DFT-r2SCAN run on CaSc2O4 [Pnma] finished: highest lattice vibrational frequency = 716 1/cm, highest Γ-point LO phonon wavenumber = 716 1/cm, mean phonon frequency = 349 1/cm, Debye temp. (from avg. phonon frequency) = 669 K, widest phononic band gap = 0 1/cm, zero-point energy correction = 64.9 meV atom⁻¹
HSE06 with spin–orbit coupling run on S2 Sc2 Se1 [Immm, #71], valence-band holes finished: Seebeck coefficient α for a doping density of 1e+18/cm³ at 900 K = 677 μV K⁻¹, Seebeck coefficient α for a doping density of 1e+19/cm³ at 900 K = 480 μV K⁻¹, Seebeck coefficient α for a doping density of 1e+20/cm³ at 900 K = 294 μV K⁻¹, Seebeck coefficient α for a doping density of 1e+21/cm³ at 900 K = 140 μV K⁻¹